H3PO4-assisted Si-Ge hydrolysis step in aqueous etching of SiGe (modeled by the SiH(GeH3)2-GeH3 cluster), microsolvated by 3 additional H2O, c(etchant) = 1 mol/L, direct path without an adduct; LC-ωPBE-D3(BJ)/SMD//B3LYP-D4 (remark: this method missed its lab check; ωB97M-V's barriers for Ge and SiGe are far above those from measured etch rates); Gibbs energy barrier at 25 °C (largest rise from the reactants or any minimum reached first) 144.1 kJ/mol; log10 of the Eyring rate per bond in s⁻¹ (25 °C, 1 mol/L of etchant) -12.5
Sn–O bond cleavage in Sn(OH)3-OSn(OH)3 (a cluster model of SnO2) by aqueous NH2OH attacking through its O atom, 3 additional explicit H₂O, etchant at 1 mol L⁻¹, path starting with binding of the new group at the metal center; PBE0-D3(BJ)/SMD//B3LYP-D4 (remark: this method missed its lab check; the metal has fewer neighbors than in many solids, so may react far more easily than its film; the metal may hold too few waters; ωB97M-V's barriers on metals are below measured ones; forms with a further bridge, which can be much lower, were left out); Gibbs energy barrier at 25 °C (largest rise from the reactants or any minimum reached first) 35.0 kJ/mol; log10 of the Eyring rate per bond in s⁻¹ (25 °C, 1 mol/L of etchant) 6.7
aqueous Si-Ge scission with HF2⁻ as the etching species (Si(OH)F2-GeH3 cluster for SiGe), with 3 extra explicit water molecules and 1 M etchant, via an associative route other than the lowest route identified; ωB97M-V/C-PCM//B3LYP-D4 (remark: this method missed its lab check; ωB97M-V's barriers for Ge and SiGe are far above those from measured etch rates); Gibbs energy barrier at 25 °C (largest rise from the reactants or any minimum reached first) 56.7 kJ/mol
aqueous cleavage of the Si-O bond of SiH2(SiH3)-OH (a cluster model of silicon) by OH⁻, microsolvated by 3 extra waters, 1 mol/L etchant, associative route; r2SCAN-D4/SMD//B3LYP-D4 (remark: this method missed its lab check); Gibbs energy barrier at 25 °C (largest rise from the reactants or any minimum reached first) 50.6 kJ/mol; log10 of the Eyring rate per bond in s⁻¹ (25 °C, 1 mol/L of etchant) 3.9
aqueous-phase scission of the germanium–oxygen bond in Ge(OH)3-OGe(OH)3 (a molecular model for GeO2) by H3PO4, microsolvated by 4 extra waters, 1 mol/L etchant, associative route; LC-ωPBE-D3(BJ)/SMD//B3LYP-D4 (remark: this method missed its lab check); Gibbs energy barrier at 25 °C (largest rise from the reactants or any minimum reached first) 35.5 kJ/mol; log10 of the Eyring rate per bond in s⁻¹ (25 °C, 1 mol/L of etchant) 6.6
the aqueous cleavage of the Ti-N bond of Ti(OH)3-NH2 (a cluster model of the oxidised surface of a nitride of Ti) by H2O2 (keeping its O-O bond), 3 further explicit waters, etchant at 1 mol/L, a path on which the metal first binds the new group; ωB97M-V/C-PCM//B3LYP-D4 (remark: this method missed its lab check; the metal has fewer neighbors than in many solids, so may react far more easily than its film; the metal may hold too few waters; ωB97M-V's barriers on metals are below measured ones); Gibbs energy barrier at 25 °C (largest rise from the reactants or any minimum reached first) 35.8 kJ/mol; log10 of the Eyring rate per bond in s⁻¹ (25 °C, 1 mol/L of etchant) 6.5
aqueous Si-N scission with OH⁻ as the etching species (SiF3-NHCH3 cluster for SiCN), microsolvated by 3 extra waters, 1 mol/L etchant, associative route; PBE0-D3(BJ)/SMD//B3LYP-D4 (remark: this method missed its lab check; ωB97M-V's Si-N barriers are far below those from measured etch rates); Gibbs energy barrier at 25 °C (largest rise from the reactants or any minimum reached first) 41.4 kJ/mol; log10 of the Eyring rate per bond in s⁻¹ (25 °C, 1 mol/L of etchant) 5.5
the aqueous cleavage of the Si-N bond of Si(NH2)2-NH in the ring Si(NH2)2NH(SiH2NH)3 (a cluster model of silicon nitride) by water (helped by H3PO4), 3 further explicit waters, etchant at 1 mol/L, an alternative to the lowest path found, associative path; ωB97M-V/C-PCM//B3LYP-D4 (remark: this method missed its lab check; ωB97M-V's Si-N barriers are far below those from measured etch rates); Gibbs energy barrier at 25 °C (largest rise from the reactants or any minimum reached first) 75.3 kJ/mol
splitting of the Si–Cl bond in Si(SiH3)3–Cl (a cluster mimicking Si after halogen-based etching) on reaction with HF under aqueous conditions, microsolvated by 6 extra waters, 1 mol/L etchant, associative route; PBE0-D3(BJ)/SMD//B3LYP-D4 (remark: this method missed its lab check; rough, as its top isn't a saddle); Gibbs energy barrier at 25 °C (largest rise from the reactants or any minimum reached first) 38.5 kJ/mol; log10 of the Eyring rate per bond in s⁻¹ (25 °C, 1 mol/L of etchant) 6.0
reaction of HF(aq) with the low-k SiOCH model cluster Si(CH3)F2-OSiH3 that cleaves the Si–O bond, with 3 extra explicit water molecules and 1 M etchant, via an associative route other than the lowest route identified; LC-ωPBE-D3(BJ)/SMD//B3LYP-D4 (remark: this method missed its lab check); Gibbs energy barrier at 25 °C (largest rise from the reactants or any minimum reached first) 55.9 kJ/mol
the aqueous cleavage of the Ge-Ge bond of Ge(GeH3)(OH)2-GeH3 (a cluster model of germanium) by water, 6 further explicit waters, in pure water, an alternative to the lowest path found, direct path with no adduct; ωB97M-V/SMD//B3LYP-D4 (remark: this method missed its lab check; ωB97M-V's barriers for Ge and SiGe are far above those from measured etch rates); Gibbs energy barrier at 25 °C (largest rise from the reactants or any minimum reached first) 132.7 kJ/mol
reaction in which aqueous H2O2 oxidizes the germanium–germanium bond of the Ge(SiH3)2(OH)-GeH3 cluster model for SiGe, extra explicit H2O: 3, etchant: 1 mol/L, path: alternative to lowest found, mechanism: multistep oxidation; LC-ωPBE-D3(BJ)/SMD//B3LYP-D4 (remark: this method missed its lab check; ωB97M-V's barriers for Ge and SiGe are far above those from measured etch rates); Gibbs energy barrier at 25 °C (largest rise from the reactants or any minimum reached first) 177.1 kJ/mol
the aqueous oxidation of the Si-H bond of SiH3-H by H2O2 with HF, 3 further explicit waters, etchant at 1 mol/L, its parts already together, an alternative to the lowest path found, multistep oxidation; PBE0-D3(BJ)/SMD//B3LYP-D4 (remark: this method missed its lab check); Gibbs energy barrier at 25 °C (largest rise from the reactants or any minimum reached first) 127.5 kJ/mol
wet-chemical Si-Si bond oxidation by aqueous peracetic acid in a Si(OH)3-SiH2SiH3 cluster representing silicon, with 3 extra water molecules treated explicitly, 1 mol L⁻¹ etchant, oxidation via a multistep mechanism; LC-ωPBE-D3(BJ)/SMD//B3LYP-D4 (remark: this method missed its lab check); Gibbs energy barrier at 25 °C (largest rise from the reactants or any minimum reached first) 90.0 kJ/mol; log10 of the Eyring rate per bond in s⁻¹ (25 °C, 1 mol/L of etchant) -3.0
Si–O bond hydrolysis of Si(OH)2F-OH in water, associative route in pure H₂O, 3 explicit waters in addition to the reactants; r2SCAN-D4/SMD//B3LYP-D4 (remark: this method missed its lab check); Gibbs energy barrier at 25 °C (largest rise from the reactants or any minimum reached first) 43.6 kJ/mol; log10 of the Eyring rate per bond in s⁻¹ (25 °C, in pure water) 5.2
the aqueous cleavage of the Si-O bond of SiF3-OSiH3 (a cluster model of SiO2) by OH⁻, 1 further explicit water, etchant at 1 mol/L, associative path; ωB97M-V/C-PCM//B3LYP-D4 (remark: this method missed its lab check; with so few waters the barrier may be far off); Gibbs energy barrier at 25 °C (largest rise from the reactants or any minimum reached first) 84.7 kJ/mol; log10 of the Eyring rate per bond in s⁻¹ (25 °C, 1 mol/L of etchant) -2.0
acidic In–P hydrolysis (cluster: In(OH)2(H2O)-PH2, model for: InP, etchant: aq. H3O⁺), hydrolysis reaction, 4 additional explicit waters, etchant concentration 1 mol/L; r2SCAN-D4/SMD//B3LYP-D4 (remark: this method missed its lab check; the metal has fewer neighbors than in many solids, so may react far more easily than its film; the metal may hold too few waters; ωB97M-V's barriers on metals are below measured ones); Gibbs energy barrier at 25 °C (largest rise from the reactants or any minimum reached first) 79.3 kJ/mol; log10 of the Eyring rate per bond in s⁻¹ (25 °C, 1 mol/L of etchant) -1.1
Si(GeH3)3-H + NH2O⁻ (aqueous Si-H cleavage, SiGe cluster model), with 3 extra explicit water molecules and 1 M etchant, via an associative route other than the lowest route identified; LC-ωPBE-D3(BJ)/SMD//B3LYP-D4 (remark: this method missed its lab check; the vibrations don't confirm a saddle); Gibbs energy barrier at 25 °C (largest rise from the reactants or any minimum reached first) 91.9 kJ/mol
HF2⁻-induced Ga–O cleavage of the anionic gallium silicate cluster model [Ga(OH)3-OSi(OH)3]⁻ in water, 3 additional explicit H₂O, etchant at 1 mol L⁻¹, path starting with binding of the new group at the metal center; PBE0-D3(BJ)/SMD//B3LYP-D4 (remark: this method missed its lab check; continuum solvation is poor at so high a charge; the metal has fewer neighbors than in many solids, so may react far more easily than its film; the metal may hold too few waters; ωB97M-V's barriers on metals are below measured ones; forms with a further bridge, which can be much lower, were left out); Gibbs energy barrier at 25 °C (largest rise from the reactants or any minimum reached first) 39.9 kJ/mol; log10 of the Eyring rate per bond in s⁻¹ (25 °C, 1 mol/L of etchant) 5.8
silicon cluster Si(SiH3)2(OH)-H: Si-H cleavage by aqueous HF2⁻ with NH4⁺, 3 extra explicit H2O, [preassociated etchant] = 1 M, associative mechanism; ωB97M-V/SMD//B3LYP-D4 (remark: this method missed its lab check); Gibbs energy barrier at 25 °C (largest rise from the reactants or any minimum reached first) 72.3 kJ/mol; log10 of the Eyring rate per bond in s⁻¹ (25 °C, 1 mol/L of preassociated etchant) 0.1
wet-etch cleavage of the Hf–O bond of Hf(OH)3–OTi(OH)3 (doped/mixed HfO2 cluster model) by HF(aq) with H3O⁺(aq), 3 additional H2O treated explicitly, pre-associated etchant at 1 mol dm⁻³, initial addition of the new group to the metal as an alternative to the lowest route found; LC-ωPBE-D3(BJ)/SMD//B3LYP-D4 (remark: this method missed its lab check; the metal has fewer neighbors than in many solids, so may react far more easily than its film; the metal may hold too few waters; ωB97M-V's barriers on metals are below measured ones; forms with a further bridge, which can be much lower, were left out); Gibbs energy barrier at 25 °C (largest rise from the reactants or any minimum reached first) 73.5 kJ/mol
aqueous-phase acidic hydrolysis of the silicon–nitrogen bond by H3O⁺ in silicon nitride modeled as the Si(NH2)3-NH2 cluster, with 4 extra explicit water molecules and 1 M etchant, via an associative route other than the lowest route identified; ωB97M-V/C-PCM//B3LYP-D4 (remark: this method missed its lab check; a structure keeps a stray imaginary mode; ωB97M-V's Si-N barriers are far below those from measured etch rates); Gibbs energy barrier at 25 °C (largest rise from the reactants or any minimum reached first) 36.4 kJ/mol
acidic Ta–O hydrolysis (cluster: TaO(OH)2-OTaO(OH)2, model for: Ta2O5, etchant: aq. H3O⁺), hydrolysis reaction, 2 additional explicit waters, etchant concentration 1 mol/L; r2SCAN-D4/SMD//B3LYP-D4 (remark: this method missed its lab check; rough, as its top isn't a saddle; the metal has fewer neighbors than in many solids, so may react far more easily than its film; the metal may hold too few waters; ωB97M-V's barriers on metals are below measured ones; forms with a further bridge, which can be much lower, were left out); Gibbs energy barrier at 25 °C (largest rise from the reactants or any minimum reached first) 55.4 kJ/mol; log10 of the Eyring rate per bond in s⁻¹ (25 °C, 1 mol/L of etchant) 3.1
aqueous F⁻/NH4⁺ cleavage of the Ge–Ge bond in GeH(GeH3)(OH)–GeH3, a cluster model for germanium, direct reaction with 1 molar preassociated etchant, no adduct formed, 3 added explicit waters, not the lowest path identified; ωB97M-V/SMD//B3LYP-D4 (remark: this method missed its lab check; ωB97M-V's barriers for Ge and SiGe are far above those from measured etch rates); Gibbs energy barrier at 25 °C (largest rise from the reactants or any minimum reached first) 128.9 kJ/mol